First-principles data

rev-vdW-DF2 gives the band of the bend of GeH bonded to three Ge (4 modes per cell) at the reacting site before the step Ge-H* + HfCl4 → Ge-HfCl3* + HCl on H-passivated Ge(100)-2×1 surface made up of H–Ge–Ge–H dimers (1.3 nm² supercell) (remark: not checked against measurements) an infrared intensity (per cell, field normal to the surface) of 0.6 km/mol.

r2SCAN predicts that the 12 non-hydroxyl O atoms (those within 4 Å of the defect) at interstitial H (charge -1; as a hydroxyl; nearest metals Zn at 2.4 Å, Zn at 2.5 Å, Zn at 2.6 Å, Zn at 2.6 Å and Ga at 3.2 Å) in amorphous Ga-Zn mixed oxide with a molar Ga-to-Zn ratio of 1:2 (remark: not checked against measurements; a learned potential made the glass; metals trap two of the electrons, and in HSE06 such forms are almost never as stable as charge +1; includes a lasting rearrangement of the glass; without the cell's charged background, about 0.2 eV higher per unit of positive charge) has a mean initial-state O 1s binding-energy shift (relative to the same atoms without the defect) of -0.02 eV.

B3LYP-D4/C-PCM predicts that the second transition state in the aqueous cleavage of the In-O bond of In(OH)2(H2O)-OSn(OH)3 (a cluster model of an oxide of In, Ga, Zn or Sn, such as IGZO or ITO) by H2O2 (keeping its O-O bond) (3 further explicit waters, etchant at 1 mol/L, a path on which the metal first binds the new group; at this point: In-O breaks) has a In-O distance (bond to the leaving group) of 3.032 Å and a magnitude of the imaginary frequency of 48 cm-1.

DD-r2SCAN gives a Ti_Al-H_i pair in wurtzite AlN in #186 (total magnetic moment 1 μB for q = +1 and 0 μB for q = 0, metastable configuration at q = +1) (remark: one charge is never the lowest (negative U); such values missed their lab check) an emission width at 0 K (electron capture at charge +1) of 0.79 eV.

harmonic transition-state theory on optB88-vdW//rev-vdW-DF2 gives the reaction Ti(CH3CH(CH2)CH3)CpCl2* → TiCpCl2* + CH3CH(CH2)CH3* on Al-terminated γ-TiAl(110) (remark: the same calculation in rev-vdW-DF2 missed its lab check on barriers; a lower path, on which other bonds change too, may exist) a log10 of the forward rate constant in s⁻¹ (200 °C) of 5.6, a log10 of the forward rate constant in s⁻¹ (300 °C) of 7.0, a log10 of the forward rate constant in s⁻¹ (400 °C) of 8.0 and a log10 of the backward rate constant in s⁻¹ (300 °C, per site at unit coverages) of 0.9.

PBEsol on rescaled r2SCAN geometries gives N hopping between interstitial positions in Ag in #225 (remark: the same calculation in r2SCAN missed its lab check on diffusivities) a migration barrier for diffusion in three dimensions (without zero-point energy) of 0.62 eV and a migration barrier for diffusion in three dimensions (with zero-point energy from r2SCAN) of 0.62 eV.

LAK on r2SCAN geometries gives an O atom (bonded to 1 In and 3 Zn; 3.42 Å from the defect) at an O vacancy (charge 0; the missing O was bonded to 1 In and 2 Zn; nearest metals Zn at 1.7 Å, In at 1.8 Å, Zn at 2.3 Å, Zn at 3.4 Å and Zn at 3.5 Å) in amorphous In-Zn mixed oxide with a molar In-to-Zn ratio of 1:1 (remark: such values missed their lab check; a learned potential made the glass; the structure isn't a minimum in HSE06) a quadrupole coupling C_Q of ¹⁷O of 1.96 MHz.

HSE06 on r2SCAN geometries predicts that an In atom (bonded to 5 O; to 6 O without the defect; 2.23 Å from the defect) at an O vacancy (charge +2; the missing O was bonded to 3 In and 1 Zn; nearest metals In at 2.0 Å, Zn at 2.2 Å, In at 2.2 Å, In at 2.9 Å and Zn at 3.1 Å) in a-In–Ga–Zn–O with cation ratio In:Ga:Zn = 10:1:1 (remark: such values missed their lab check, which had only other elements; a learned potential made the glass; includes a lasting rearrangement of the glass) has a quadrupole coupling C_Q of ¹¹⁵In of 126 MHz.

r2SCAN+rVV10 gives the ligand transfer F* + SiCl2(CH3)2 → Cl* + SiFCl(CH3)2, which hands Cl to the added Zn atom (originally bonded to 5 F) on ZnF2(110) surface with one added formula unit of ZnF2 (surface unit cell of 1.65 nm²) (remark: not checked against measurements; the product has a lower form) a reaction energy (from the separated reactants to the separated products) of -0.44 eV and a desorption energy of the gaseous product of 1.34 eV.

HSE06 on r2SCAN geometries predicts that Cu_Si at the Si core of the vacancy-type Frank partial dislocation in CSi in #186 (4H polytype, b = 1/4[0001], ξ along ⟨11-20⟩, faulted (0001) plane, lowest-energy core among those searched, 12.3 Å line length per defect) (remark: the same calculation in r2SCAN missed its lab check in Si; the clean core has a lower form, which was corrected for) has a binding energy to the dislocation (positive if they attract, Fermi level 0.59 eV above the valence band) of 3.44 eV and a binding energy to the dislocation (positive if they attract, Fermi level 2.27 eV above the valence band) of 2.80 eV.

transition-state theory with Eckart tunneling on ωB97M-V//ωB97X-D3(BJ) predicts that the gas-phase addition Mo((CH3)3CN)2Cl2 + H2 → MoH((CH3)3CNH)((CH3)3CN)Cl2 (remark: not checked against measurements; may be far slower at low pressure) has a log10 of the rate constant in cm³ molecule⁻¹ s⁻¹ (100 °C, high-pressure limit) of -31.8, a log10 of the rate constant in cm³ molecule⁻¹ s⁻¹ (200 °C, high-pressure limit) of -27.9, a log10 of the rate constant in cm³ molecule⁻¹ s⁻¹ (300 °C, high-pressure limit) of -25.2 and a log10 of the rate constant in cm³ molecule⁻¹ s⁻¹ (400 °C, high-pressure limit) of -23.2.

B3LYP-D4/C-PCM gives the second intermediate in the aqueous cleavage of the Si-N bond of Si(NH2)2(OH)-NH2 (a cluster model of silicon nitride) by HO2⁻ (keeping its O-O bond) (3 further explicit waters, etchant at 1 mol/L, associative path; at this point: adduct) a Si-N distance (bond to the leaving group) of 2.045 Å.

rev-vdW-DF2//r2SCAN+rVV10 predicts that the reaction O-H* + O-As(NMe2)2* → (O)2As(NMe2)* + HNMe2 (later ligand exchange; following O-H* + As(NMe2)3 → O-As(NMe2)2* + HNMe2; the grafted As is bonded to one O of the surface) on amorphous SiO2 with a surface OH density of 4.1 nm⁻² (1.45 nm² surface cell) (remark: r2SCAN+rVV10 missed its lab check on barriers; a lower path may exist; one patch of a glass that a learned potential made; the saddle covers only part of the step) has an activation barrier of 0.87 eV and a reverse barrier (from the adsorbed products) of 0.59 eV.

r2SCAN-D4/SMD//B3LYP-D4 predicts that the reaction of F⁻ and NH4⁺ with GeH2(OH)-GeH3 in water breaking the Ge-Ge bond (cluster model of Ge) (with 3 extra water molecules treated explicitly, 1 mol L⁻¹ preassembled etchant, via an associative pathway) (remark: this method missed its lab check; the change with temperature is unreliable; ωB97M-V's barriers for Ge and SiGe are far above those from measured etch rates) has a log10 of the Eyring rate per bond in s⁻¹ (80 °C, 1 mol/L of preassociated etchant) of -5.9.

optB88-vdW//rev-vdW-DF2 predicts that the reaction Hf(CH3O)(MeCp)2(CH3)* + H* → Hf(CH3O)(MeCp)2* + CH4* on Si-terminated HfSi(210) (axes b < c < a) (remark: this method puts whole depositions too far uphill) has a reaction energy (each species adsorbed separately) of -0.80 eV.

LC-ωPBE gives a Ge dangling bond with mixed back-bonding (two Si, one Ge) near SiO2-covered relaxed Si0.25Ge0.75(001) (0.9 Å into the Si0.25Ge0.75 from interface 1, total charge 0, reaction: Ge• + H2O → Ge-OH + H) (remark: one path at one site in one model; the released atom ends up bonded, not free; the products have a lower arrangement; not checked against measurements) a reverse barrier of 0.59 eV and a reaction energy (final less initial state) of 0.70 eV.